Relaxed structures from a DFT study of Cl on C's site next to Mg on Si's site in SiC (P63mc)

They can include metastable forms and reference structures, such as a clean host or a free molecule. Learned potentials proposed many of the starting structures, and made any amorphous part.

A periodic cell (C199ClMgSi199, charge -1), relaxed in HSE06:
400
Lattice="15.3638 0 0 -7.6819 13.3055 0 0 0 20.1123" pbc="T T T"
Si 7.681 2.662 -0.002
Si 6.146 5.322 -0.001
Si 9.216 5.323 0
Si 4.611 7.983 -0.002
Si 7.682 7.983 -0.001
Si 10.752 7.984 -0.002
Si 6.146 10.642 -0.001
C 6.145 0 1.882
C 9.217 -0.001 1.879
C 1.537 2.66 1.88
C 4.61 2.662 1.881
C 7.68 2.662 1.883
C 10.75 2.662 1.88
C 13.824 2.66 1.878
C -0.001 5.324 1.881
C 3.074 5.324 1.883
C 6.145 5.322 1.886
C 9.215 5.323 1.886
C 12.288 5.324 1.881
C -1.538 7.986 1.88
C 1.537 7.985 1.881
C 4.609 7.983 1.885
C 7.681 7.983 1.886
C 10.752 7.984 1.884
C -3.074 10.644 1.883
C 0 10.644 1.882
C 3.072 10.643 1.882
C 6.145 10.642 1.883
C 9.218 10.642 1.882
C -4.608 13.303 1.878
C 4.607 13.303 1.879
C 7.681 13.303 1.879
Si -0.002 1.771 2.5
Si 3.076 1.77 2.501
Si 6.145 1.774 2.511
Si 9.214 1.773 2.509
Si 12.285 1.771 2.501
Si -1.541 4.435 2.5
Si 1.538 4.436 2.5
Si 4.61 4.435 2.512
Si 7.68 4.435 2.516
Si 10.751 4.436 2.511
Si -3.075 7.1 2.508
Si -0.002 7.102 2.5
Si 3.073 7.098 2.51
Si 6.145 7.096 2.516
Si 9.217 7.097 2.515
Si -4.61 9.758 2.513
Si -1.538 9.76 2.51
Si 1.536 9.759 2.51
Si 4.609 9.757 2.513
Si 7.681 9.757 2.515
Si -6.144 12.416 2.507
Si -3.072 12.418 2.51
Si 0 12.418 2.509
Si 3.069 12.417 2.508
Si 6.143 12.416 2.508
C -0.005 1.771 4.39
C 3.08 1.767 4.39
C 6.143 1.773 4.4
C 9.21 1.771 4.396
C 12.277 1.767 4.388
C -1.542 4.435 4.392
C 1.535 4.436 4.392
C 4.607 4.434 4.404
C 7.679 4.435 4.406
C 10.751 4.436 4.4
C -3.075 7.102 4.396
C -0.003 7.109 4.391
C 3.07 7.099 4.401
C 6.144 7.095 4.407
C 9.216 7.096 4.406
C -4.609 9.758 4.403
C -1.538 9.761 4.401
C 1.534 9.758 4.401
C 4.607 9.757 4.404
C 7.681 9.757 4.406
C -6.142 12.415 4.393
C -3.071 12.417 4.399
C 0 12.417 4.398
C 3.066 12.414 4.394
C 6.142 12.415 4.395
Si 9.215 -0.001 5.024
Si 1.548 2.648 4.982
Si 13.805 2.648 4.991
Si 4.611 2.659 5.027
Si 7.677 2.659 5.029
Si 10.742 2.658 5.019
Si -0.005 5.341 4.976
Si 3.073 5.326 5.019
Si 6.144 5.32 5.032
Si 9.216 5.322 5.031
Si 12.284 5.331 5.016
Si -4.612 7.986 5.027
Si -1.543 7.992 5.02
Si 1.536 7.989 5.021
Si 4.609 7.984 5.028
Si 7.681 7.984 5.031
Si -6.145 10.645 5.029
Si -3.075 10.647 5.027
Si -0.001 10.647 5.025
Si 3.07 10.645 5.024
Si 6.145 10.645 5.029
Si -4.607 13.299 5.024
Si -1.534 13.303 5.022
Si 4.6 13.297 5.016
Si 7.683 13.296 5.012
C 3.075 0 6.904
C 13.798 2.647 6.892
C 1.543 2.652 6.879
C 4.602 2.657 6.907
C 7.672 2.659 6.91
C 10.739 2.655 6.889
C -3.077 5.339 6.891
C -0.006 5.342 6.878
C 3.067 5.326 6.905
C 6.14 5.318 6.916
C 9.215 5.322 6.914
C -4.612 7.988 6.91
C -1.538 7.991 6.907
C 1.53 7.985 6.908
C 4.606 7.982 6.913
C 7.68 7.982 6.914
C -6.143 10.644 6.911
C -3.072 10.648 6.91
C -0.001 10.646 6.909
C 3.068 10.641 6.907
C 6.144 10.644 6.913
C -7.675 13.294 6.878
C -1.532 13.302 6.899
C 1.534 13.304 6.908
C 4.595 13.297 6.886
Si -0.015 3.544 7.217
Si 13.826 0.833 7.542
Si 1.528 0.865 7.535
Si 4.617 0.878 7.541
Si 7.681 0.886 7.543
Si 10.755 0.887 7.537
Si 9.208 3.544 7.547
Si 3.077 3.554 7.542
Si 12.244 3.572 7.544
Si -1.556 6.222 7.526
Si 1.541 6.219 7.531
Si 4.608 6.209 7.546
Si 7.677 6.207 7.548
Si 10.747 6.217 7.549
Si -3.08 8.879 7.541
Si -0.003 8.879 7.541
Si 3.072 8.873 7.54
Si 6.144 8.871 7.545
Si 9.216 8.874 7.547
Si -1.537 11.534 7.543
Si 1.536 11.534 7.543
Si 4.604 11.529 7.544
Si 7.685 11.528 7.549
Si 6.137 3.541 7.56
Si -4.609 11.533 7.557
C 13.829 0.665 9.344
C 12.102 3.665 9.348
C 1.522 0.821 9.398
C 4.649 0.858 9.412
C 7.689 0.884 9.434
C 10.76 0.89 9.427
C 6.129 3.535 9.444
C 9.169 3.547 9.434
Cl 0.08 3.59 9.406
C 3.102 3.587 9.406
C -1.566 6.245 9.426
C 1.539 6.242 9.434
C 4.601 6.21 9.435
C 7.669 6.208 9.436
C 10.731 6.25 9.438
C -3.084 8.884 9.432
C -0.002 8.88 9.435
C 3.072 8.867 9.432
C 6.141 8.863 9.434
C 9.213 8.871 9.435
C -4.597 11.527 9.442
C -1.531 11.526 9.434
C 1.537 11.532 9.434
C 4.586 11.489 9.433
C 7.703 11.492 9.437
Si 10.72 2.688 10.035
Si 4.616 13.265 10.034
Si 7.669 13.273 10.042
Si 3.099 0.029 10.092
Si 9.227 0.007 10.055
Si 4.582 2.611 10.099
Si 7.659 2.66 10.059
Si 3.077 5.317 10.065
Si 6.137 5.306 10.057
Si 9.208 5.323 10.052
Si 12.243 5.324 10.05
Si -1.558 8.029 10.061
Si 1.545 8.022 10.064
Si 4.611 7.98 10.058
Si 7.679 7.981 10.056
Si 10.74 7.999 10.059
Si -6.132 10.639 10.059
Si 3.066 10.635 10.058
Si 6.149 10.639 10.053
Si -3.075 10.654 10.059
Si 0 10.655 10.059
Si -1.523 13.299 10.055
Mg 13.55 2.497 10.153
Si -0.018 5.643 10.17
Si 2.134 2.303 10.321
C 0.007 0.002 11.944
C 9.225 0 11.943
C 12.296 0.002 11.939
C 7.691 2.658 11.946
C 10.759 2.663 11.939
C -3.075 5.328 11.944
C 3.072 5.321 11.948
C 6.147 5.327 11.944
C 9.217 5.323 11.942
C -4.61 7.989 11.946
C -1.537 7.991 11.947
C 1.539 7.992 11.949
C 4.608 7.984 11.943
C 7.681 7.984 11.942
C -3.064 10.637 11.946
C 0.005 10.647 11.946
C 3.073 10.645 11.945
C 6.146 10.645 11.942
C 9.219 10.637 11.947
C -1.531 13.304 11.947
C 1.51 2.678 12.02
C 4.658 2.677 11.982
C -0.006 5.345 11.969
C -4.597 13.254 11.978
C -1.538 2.667 12.156
Si 3.101 1.757 12.519
Si -0.016 1.78 12.608
Si 6.163 1.778 12.586
Si 9.229 1.778 12.566
Si 12.297 1.779 12.611
Si -1.552 4.421 12.604
Si 1.538 4.433 12.587
Si 4.623 4.431 12.582
Si 7.681 4.432 12.568
Si 10.755 4.433 12.569
Si -3.078 7.096 12.572
Si -0.001 7.128 12.601
Si 3.076 7.097 12.574
Si 6.148 7.096 12.567
Si 9.218 7.096 12.569
Si -4.608 9.763 12.574
Si -1.534 9.764 12.575
Si 1.541 9.768 12.578
Si 4.613 9.761 12.57
Si 7.683 9.758 12.567
Si -6.142 12.41 12.579
Si -3.067 12.405 12.585
Si 0.006 12.423 12.571
Si 3.083 12.424 12.568
Si 6.151 12.426 12.568
C 0.019 1.76 14.503
C 3.09 1.766 14.461
C 6.156 1.768 14.477
C 9.22 1.775 14.464
C 12.272 1.763 14.502
C 1.536 4.441 14.477
C 4.609 4.438 14.474
C 7.682 4.435 14.464
C 10.758 4.435 14.468
C -1.534 4.463 14.497
C -3.073 7.102 14.467
C 0.002 7.105 14.479
C 3.074 7.098 14.466
C 6.147 7.097 14.463
C 9.219 7.097 14.463
C -4.606 9.759 14.468
C -1.533 9.758 14.468
C 1.539 9.759 14.468
C 4.611 9.758 14.464
C 7.683 9.757 14.463
C -6.144 12.414 14.474
C -3.061 12.414 14.476
C 0.006 12.418 14.466
C 3.075 12.416 14.464
C 6.147 12.42 14.468
Si 3.079 0.004 15.08
Si 9.223 0.001 15.082
Si 1.554 2.649 15.083
Si -1.532 2.66 15.073
Si 4.61 2.653 15.08
Si 7.685 2.66 15.085
Si 10.751 2.659 15.095
Si -3.073 5.329 15.095
Si 0.002 5.327 15.1
Si 3.074 5.323 15.09
Si 6.146 5.322 15.084
Si 9.22 5.321 15.082
Si -4.61 7.986 15.083
Si -1.539 7.988 15.09
Si 1.542 7.988 15.09
Si 4.612 7.985 15.082
Si 7.683 7.984 15.081
Si -6.144 10.646 15.084
Si -3.07 10.646 15.088
Si 0.003 10.647 15.085
Si 3.077 10.647 15.083
Si 6.148 10.648 15.081
Si -7.676 13.302 15.097
Si -1.53 13.304 15.09
Si 4.608 13.302 15.094
C 6.149 -0.001 16.977
C 9.221 0.001 16.971
C -1.536 2.663 16.972
C 1.544 2.663 16.977
C 4.614 2.662 16.974
C 7.685 2.663 16.974
C 10.751 2.665 16.981
C -3.076 5.326 16.98
C 0.005 5.326 16.983
C 3.075 5.325 16.977
C 6.148 5.323 16.972
C 9.218 5.324 16.972
C -4.61 7.983 16.972
C -1.537 7.984 16.975
C 1.539 7.985 16.975
C 4.611 7.983 16.97
C 7.683 7.983 16.97
C -6.145 10.642 16.973
C -3.071 10.643 16.975
C 0.002 10.645 16.972
C 3.075 10.644 16.971
C 6.147 10.643 16.971
C -4.607 13.303 16.973
C 4.61 13.301 16.98
C 7.683 13.3 16.983
Si 1.539 0.887 17.597
Si 4.61 0.887 17.597
Si 7.684 0.888 17.598
Si 10.756 0.888 17.599
Si 13.829 0.888 17.598
Si 0.003 3.546 17.596
Si 3.077 3.548 17.599
Si 6.147 3.548 17.597
Si 12.293 3.548 17.598
Si 9.218 3.551 17.602
Si -1.537 6.209 17.601
Si 1.54 6.21 17.603
Si 4.612 6.21 17.598
Si 7.682 6.21 17.598
Si 10.752 6.21 17.601
Si -3.074 8.871 17.6
Si 0.001 8.871 17.598
Si 3.076 8.871 17.598
Si 6.147 8.87 17.597
Si 9.218 8.87 17.598
Si -4.609 11.531 17.598
Si -1.536 11.532 17.6
Si 1.539 11.533 17.597
Si 4.612 11.53 17.601
Si 7.683 11.529 17.601
C 1.537 0.886 19.49
C 4.61 0.887 19.49
C 7.683 0.888 19.491
C 10.754 0.887 19.491
C 13.827 0.887 19.491
C 0.001 3.548 19.49
C 3.075 3.55 19.492
C 6.147 3.55 19.49
C 12.29 3.549 19.491
C 9.217 3.551 19.493
C -1.537 6.21 19.492
C 1.538 6.211 19.494
C 4.611 6.21 19.491
C 7.682 6.21 19.491
C 10.752 6.211 19.493
C -3.074 8.87 19.491
C 0 8.871 19.49
C 3.074 8.87 19.49
C 6.146 8.869 19.49
C 9.217 8.869 19.49
C -4.609 11.53 19.49
C -1.536 11.531 19.492
C 1.537 11.531 19.489
C 4.61 11.529 19.492
C 7.682 11.528 19.493
Si 3.074 -0.001 20.106
Si 6.146 0.001 20.109
Si 9.218 0.001 20.108
Si 12.291 -0.001 20.107
Si -1.537 2.661 20.105
Si 1.538 2.661 20.105
Si 4.611 2.662 20.108
Si 10.753 2.662 20.108
Si 0 5.322 20.106
Si 3.075 5.323 20.109
Si 12.289 5.323 20.108
Si -1.538 7.985 20.108
Si 1.538 7.985 20.108
Si -6.146 10.642 20.11
Si -3.074 10.644 20.11
Si 0 10.645 20.109
Si 3.073 10.644 20.109
Si -7.682 13.304 20.106

A periodic cell (C199ClMgSi199, charge +1), relaxed in DD-r2SCAN (15.1% exact exchange):
400
Lattice="15.3472 0 0 -7.6736 13.291 0 0 0 20.0951" pbc="T T T"
Si 1.563 2.7 0.001
Si 4.61 2.671 -0.001
Si 7.673 2.666 -0.001
Si 10.736 2.671 -0.001
Si 13.783 2.7 0.001
Si -0.001 5.315 0.001
Si -1.533 7.971 -0.001
Si 1.532 7.971 -0.001
Si 7.673 7.978 -0.002
Si -0.001 10.631 -0.001
C 1.717 2.747 1.805
C 13.629 2.747 1.805
Cl 7.673 13.256 1.821
C 3.099 0.005 1.881
C 6.153 0.005 1.881
C 9.193 0.005 1.881
C 12.247 0.005 1.881
C 4.645 2.659 1.884
C 7.673 2.663 1.883
C 10.701 2.659 1.884
C -0.001 5.304 1.882
C 6.146 5.324 1.88
C 9.2 5.324 1.88
C 3.098 5.352 1.876
C 12.248 5.352 1.876
C -1.534 7.972 1.884
C 1.533 7.972 1.884
C 4.608 7.974 1.88
C 7.673 7.985 1.885
C 10.739 7.974 1.88
C -6.127 10.616 1.883
C -3.063 10.631 1.886
C -0.001 10.632 1.884
C 3.062 10.631 1.886
C 6.126 10.616 1.883
Si 3.092 1.816 2.513
Si 6.154 1.781 2.516
Si 9.192 1.781 2.516
Si 12.254 1.815 2.513
Si -1.584 4.44 2.488
Si 1.583 4.44 2.488
Si 4.614 4.436 2.509
Si 7.673 4.433 2.512
Si 10.732 4.436 2.509
Si -3.074 7.094 2.513
Si -0.001 7.074 2.512
Si 3.073 7.094 2.513
Si 6.14 7.087 2.515
Si 9.206 7.087 2.515
Si -4.575 9.711 2.52
Si -1.526 9.737 2.516
Si 1.525 9.737 2.516
Si 4.574 9.711 2.52
Si 7.673 9.736 2.537
Si -3.02 12.403 2.519
Si -0.001 12.402 2.516
Si 3.019 12.403 2.519
Si -5.849 12.249 2.637
Si 5.848 12.249 2.637
Mg -0.001 2.144 2.65
C 3.073 1.773 4.41
C 6.142 1.771 4.406
C 9.204 1.771 4.406
C 12.273 1.773 4.41
C -1.538 4.416 4.397
C 1.537 4.416 4.397
C 4.606 4.43 4.402
C 7.673 4.43 4.403
C 10.74 4.43 4.402
C -3.069 7.084 4.403
C -0.001 7.082 4.401
C 3.068 7.084 4.403
C 6.138 7.088 4.404
C 9.208 7.088 4.404
C -4.602 9.74 4.407
C -1.534 9.742 4.404
C 1.533 9.742 4.404
C 4.601 9.74 4.407
C 7.673 9.746 4.417
C -6.123 12.391 4.431
C -3.063 12.403 4.406
C -0.001 12.402 4.404
C 3.062 12.403 4.406
C 6.122 12.391 4.431
C -0.001 1.755 4.622
Si 6.146 0.003 5.031
Si 9.2 0.003 5.031
Si 4.606 2.66 5.029
Si 7.673 2.659 5.029
Si 10.74 2.66 5.029
Si -0.001 5.302 5.014
Si 3.065 5.306 5.024
Si 6.138 5.312 5.027
Si 9.208 5.312 5.027
Si 12.281 5.306 5.024
Si -1.533 7.966 5.025
Si 1.532 7.966 5.025
Si 4.599 7.962 5.032
Si 7.673 7.962 5.034
Si 10.747 7.962 5.032
Si -3.062 10.628 5.032
Si -0.001 10.629 5.028
Si 3.061 10.628 5.032
Si -0.001 0.019 5.068
Si 3.094 0.02 5.05
Si 12.252 0.02 5.05
Si 1.528 2.646 5.07
Si 13.818 2.646 5.07
Si 6.134 10.606 5.059
Si 9.212 10.606 5.059
C 6.139 -0.001 6.912
C 9.207 -0.001 6.912
C 4.607 2.659 6.914
C 7.673 2.658 6.911
C 10.739 2.659 6.914
C -0.001 5.31 6.905
C 3.071 5.313 6.91
C 6.139 5.315 6.91
C 9.207 5.315 6.91
C 12.276 5.313 6.91
C -1.535 7.971 6.908
C 1.534 7.971 6.908
C 4.603 7.971 6.912
C 7.673 7.971 6.914
C 10.743 7.971 6.912
C -3.069 10.63 6.911
C -0.001 10.63 6.909
C 3.068 10.63 6.911
C 6.136 10.624 6.926
C 9.21 10.624 6.926
C -4.602 13.289 6.921
C 4.601 13.289 6.921
C 7.673 13.257 6.942
C 1.553 2.665 6.95
C 13.793 2.665 6.95
Si 4.608 0.889 7.546
Si 7.673 0.887 7.541
Si 10.738 0.889 7.546
Si -0.001 3.542 7.55
Si 6.14 3.543 7.541
Si 9.206 3.544 7.541
Si -1.534 6.196 7.536
Si 1.533 6.196 7.536
Si 4.602 6.198 7.539
Si 7.673 6.197 7.54
Si 10.744 6.198 7.539
Si 6.136 8.85 7.548
Si 9.21 8.85 7.548
Si -3.067 8.855 7.539
Si -0.001 8.856 7.537
Si 3.066 8.855 7.539
Si -4.6 11.516 7.547
Si -1.533 11.517 7.54
Si 1.532 11.517 7.54
Si 4.599 11.516 7.547
Si 1.533 0.886 7.553
Si 13.813 0.886 7.553
Si 3.076 3.547 7.556
Si 12.27 3.547 7.556
Si 7.673 11.504 7.565
C 1.534 0.882 9.439
C 4.604 0.886 9.432
C 7.673 0.886 9.428
C 10.742 0.886 9.432
C 13.812 0.882 9.439
C -0.001 3.544 9.438
C 3.076 3.546 9.442
C 6.14 3.544 9.429
C 9.206 3.544 9.429
C 12.271 3.546 9.442
C -1.535 6.201 9.427
C 1.534 6.2 9.427
C 4.604 6.202 9.428
C 7.673 6.201 9.428
C 10.742 6.202 9.428
C -3.07 8.859 9.427
C -0.001 8.859 9.426
C 3.068 8.859 9.427
C 6.138 8.857 9.433
C 9.208 8.857 9.433
C -4.604 11.517 9.433
C -1.535 11.518 9.428
C 1.534 11.518 9.428
C 4.603 11.517 9.433
C 7.673 11.509 9.446
Si 6.139 -0.001 10.049
Si 9.207 -0.001 10.049
Si 7.673 2.659 10.049
Si -0.001 5.316 10.049
Si 6.138 5.316 10.049
Si 9.208 5.316 10.049
Si -4.603 7.972 10.049
Si -1.534 7.972 10.046
Si 1.533 7.972 10.046
Si 4.602 7.972 10.049
Si -3.068 10.63 10.049
Si -0.001 10.631 10.047
Si 3.067 10.63 10.049
Si 3.07 -0.001 10.052
Si 12.276 -0.001 10.052
Si -1.537 2.659 10.052
Si 1.536 2.659 10.052
Si 4.607 2.66 10.053
Si 10.739 2.66 10.053
Si -3.071 5.317 10.051
Si 3.07 5.317 10.051
Si 7.673 7.971 10.051
Si -6.137 10.628 10.056
Si 6.136 10.628 10.056
Si 7.673 13.287 10.055
C -0.001 -0.001 11.938
C 3.07 -0.001 11.935
C 6.14 0 11.931
C 9.206 0 11.931
C 12.276 -0.001 11.935
C -1.536 2.659 11.935
C 1.535 2.659 11.935
C 4.606 2.658 11.935
C 7.673 2.659 11.931
C 10.74 2.658 11.935
C -3.07 5.319 11.933
C -0.001 5.319 11.931
C 3.069 5.319 11.933
C 6.139 5.317 11.932
C 9.207 5.317 11.932
C -4.604 7.975 11.932
C -1.535 7.975 11.93
C 1.534 7.975 11.93
C 4.603 7.975 11.932
C 7.673 7.974 11.933
C -6.137 10.632 11.938
C -3.068 10.632 11.931
C -0.001 10.633 11.931
C 3.067 10.632 11.931
C 6.136 10.632 11.938
Si -0.001 1.773 12.558
Si 3.071 1.774 12.557
Si 6.14 1.772 12.558
Si 9.206 1.772 12.558
Si 12.275 1.774 12.557
Si -1.535 4.434 12.556
Si 1.534 4.434 12.556
Si 4.604 4.432 12.558
Si 7.673 4.431 12.558
Si 10.742 4.432 12.558
Si -3.069 7.091 12.558
Si -0.001 7.09 12.558
Si 3.068 7.091 12.558
Si 6.138 7.089 12.559
Si 9.209 7.089 12.559
Si -4.601 9.745 12.557
Si -1.534 9.746 12.558
Si 1.533 9.746 12.558
Si 4.6 9.745 12.557
Si 7.673 9.745 12.558
Si -6.139 12.406 12.559
Si -3.067 12.404 12.557
Si -0.001 12.404 12.558
Si 3.066 12.404 12.557
Si 6.138 12.406 12.559
C 3.071 1.775 14.446
C 6.141 1.772 14.447
C 9.206 1.772 14.447
C 12.275 1.775 14.446
C -1.535 4.437 14.445
C 1.534 4.437 14.445
C 4.604 4.433 14.448
C 7.673 4.432 14.448
C 10.742 4.433 14.448
C -3.069 7.093 14.447
C -0.001 7.092 14.449
C 3.068 7.093 14.447
C 6.138 7.091 14.449
C 9.208 7.091 14.449
C -4.601 9.748 14.446
C -1.534 9.748 14.449
C 1.533 9.748 14.449
C 4.6 9.748 14.446
C 7.673 9.748 14.448
C -3.066 12.404 14.446
C -0.001 12.405 14.449
C 3.065 12.404 14.446
C -0.001 1.775 14.452
C -6.139 12.407 14.454
C 6.138 12.407 14.454
Si -0.001 0.004 15.061
Si 3.077 0.002 15.055
Si 6.141 0.002 15.067
Si 9.205 0.002 15.067
Si 12.269 0.002 15.055
Si -1.538 2.668 15.056
Si 1.537 2.668 15.056
Si 4.609 2.661 15.063
Si 7.673 2.66 15.067
Si 10.738 2.661 15.063
Si -3.071 5.323 15.063
Si -0.001 5.321 15.066
Si 3.07 5.323 15.063
Si 6.139 5.318 15.067
Si 9.207 5.318 15.067
Si -4.603 7.976 15.066
Si -1.535 7.977 15.068
Si 1.533 7.977 15.068
Si 4.602 7.976 15.066
Si 7.673 7.974 15.066
Si -6.134 10.63 15.055
Si -3.066 10.633 15.065
Si -0.001 10.634 15.068
Si 3.065 10.633 15.065
Si 6.133 10.63 15.055
C 3.082 0 16.941
C 12.264 0 16.941
C -1.541 2.675 16.938
C 1.54 2.675 16.938
C 4.611 2.661 16.944
C 10.735 2.661 16.944
C -3.072 5.327 16.943
C 3.071 5.327 16.943
C -6.13 10.629 16.941
C 6.129 10.629 16.941
C -0.001 0.005 16.98
C 6.141 0.002 16.953
C 9.205 0.002 16.953
C 7.673 2.661 16.951
C -0.001 5.321 16.95
C 6.14 5.321 16.951
C 9.206 5.321 16.951
C -4.604 7.979 16.952
C -1.535 7.978 16.954
C 1.534 7.978 16.954
C 4.603 7.979 16.952
C 7.673 7.978 16.953
C -3.067 10.634 16.952
C -0.001 10.634 16.954
C 3.066 10.634 16.952
Si 1.575 0.916 17.531
Si 13.771 0.916 17.531
Si 7.673 11.48 17.526
Si 4.614 0.894 17.576
Si 7.673 0.891 17.579
Si 10.732 0.894 17.576
Si 6.142 3.549 17.579
Si 9.205 3.549 17.579
Si -0.001 3.553 17.58
Si 3.085 3.56 17.566
Si 12.261 3.56 17.566
Si -1.536 6.205 17.58
Si 1.535 6.205 17.58
Si 4.606 6.206 17.577
Si 7.673 6.204 17.58
Si 10.741 6.206 17.577
Si -3.067 8.861 17.58
Si -0.001 8.862 17.582
Si 3.066 8.861 17.58
Si 6.136 8.856 17.576
Si 9.211 8.856 17.576
Si -4.597 11.52 17.57
Si -1.532 11.521 17.58
Si 1.531 11.521 17.58
Si 4.596 11.52 17.57
C 1.565 0.906 19.436
C 13.781 0.906 19.436
C 3.092 3.561 19.435
C 12.254 3.561 19.435
C 7.673 11.496 19.435
C 4.606 0.891 19.472
C 7.673 0.892 19.47
C 10.74 0.891 19.472
C -0.001 3.544 19.467
C 6.143 3.55 19.468
C 9.203 3.55 19.468
C -1.537 6.203 19.47
C 1.536 6.203 19.47
C 4.611 6.212 19.465
C 7.673 6.212 19.471
C 10.736 6.212 19.465
C -3.069 8.863 19.473
C -0.001 8.862 19.473
C 3.068 8.863 19.473
C 6.139 8.869 19.472
C 9.207 8.869 19.472
C -4.599 11.521 19.467
C -1.534 11.522 19.473
C 1.532 11.522 19.473
C 4.598 11.521 19.467
Si -0.001 0.015 19.612
Si 6.144 0.004 20.091
Si 9.202 0.004 20.091
Si 3.078 5.324 20.087
Si 6.141 5.322 20.091
Si 9.205 5.322 20.091
Si 12.268 5.324 20.087
Si -4.603 7.975 20.089
Si 4.601 7.975 20.089
Si -6.12 10.631 20.077
Si -3.06 10.629 20.092
Si 3.058 10.629 20.092
Si 6.119 10.631 20.077
Si -4.588 13.287 20.08
Si 4.587 13.287 20.08
